Simulation summary

crystal	case	functional	remark	stable charge q for EV ≤ EF ≤ EC of Si [e]
vacant O site near the junction of SiO₂ with the (111) surface of Si	layer: amorphous SiO₂, distance from interface 2: 5.6 Å, bonded atoms: 2 Si	HSE	one site in one model; shallow levels aren't counted	0.00